Simulation summary

| crystal | space group | system | theory | E_vac − EF [eV] | experimental value |
|---|---|---|---|---|---|
| Cu3GaNb2 | P63/mmc | (11-20) surface plane | DFT-r2SCAN | 4.55 | - |
| Be3Rh4Si | I4/mmm | (116) surface plane | DFT-r2SCAN | 4.74 | - |
| Co5GeMn6 | Cmmm | (132) surface plane | DFT-r2SCAN | 4.36 | - |
| MnCoAl2 | P4/mmm | (102) surface | DFT-r2SCAN | 4.74 | - |
| B2Mg2Rh5Si | P4/mbm | (311) surface plane | DFT-r2SCAN | 4.42 | - |
| RuTa2 | I4/mmm | (001) surface plane | DFT-r2SCAN | 3.60 | - |
| Au4Cd2Sr | I4/mmm | (103) surface plane | DFT-r2SCAN | 3.98 | - |
| Al2Mg6Sr | P4/mmm | (113) surface plane | r2SCAN+rVV10 | 3.64 | - |
| YbB4 | P4/mbm | (221) surface | r2SCAN+rVV10 | 3.77 | - |
| Ca2Pd3Cu | R-3m | (10-11) surface | r2SCAN+rVV10 | 3.00 | - |
| Co8Ni3 | C2/m | (31-2) surface plane | DFT-r2SCAN | 4.99 | - |
| Fe3In2 | R-3m | (0001) surface | DFT-r2SCAN | 4.40 | - |
| BMnSi | P21/m | (100) surface plane | DFT-r2SCAN | 3.77 | - |
| Au3BaLi2 | P6/mmm | (21-31) surface plane | r2SCAN+rVV10 | 2.88 | - |
| Pd3Pt2 | I4/mmm | (001) surface | DFT-r2SCAN | 5.05 | - |
| BCFe2Sc | Cmcm | (110) surface plane | DFT-r2SCAN | 3.15 | - |
| MgRh2Sb | Fm-3m | (110) surface plane | DFT-r2SCAN | 4.24 | - |
| Li3Cu8 | P-1 | (10-1) surface | DFT-r2SCAN | 2.99 | - |
| CsKSnBi | Pbcm | (100) surface | r2SCAN+rVV10 | 1.58 | - |
| Hg2In2Te | R-3m | (0001) surface plane | r2SCAN+rVV10 | 3.96 | - |
| orthorhombic ruthenium diboride | - | (110) surface plane | DFT-r2SCAN | 5.30 | - |
| AlBa2Ge2 | Ibam | (010) surface plane | DFT-r2SCAN | 2.53 | - |
| Se5Ta | Cmcm | (010) surface plane | r2SCAN+D4 | 4.34 | - |
| Ca8Y | I4/mmm | (110) surface plane | DFT-r2SCAN | 2.73 | - |
| TaW3 | Immm | (110) surface | DFT-r2SCAN | 4.40 | - |
| Ge2IrY | Immm | (001) surface plane | DFT-r2SCAN | 2.74 | - |
| CuAl2-type diiron boride | - | (111) surface plane | RPBE | 4.23 | Fe2B (I4/mcm): work function 3.3 eV |
| Ag2Sr3 | R-3 | (10-10) surface plane | DFT-r2SCAN | 2.67 | - |
| FeHf3Si3 | C2/m | (100) surface plane | DFT-r2SCAN | 3.81 | - |
| Mg5NdNi | Cmcm | (001) surface plane, non-spin-polarized | DFT-PBEsol | 3.43 | - |
| Co7Dy3Mn2 | R-3m | (11-26) surface plane | DFT-r2SCAN | 3.53 | - |
| La5RuTe4 | I4/m | (310) surface plane | r2SCAN+rVV10 | 2.88 | - |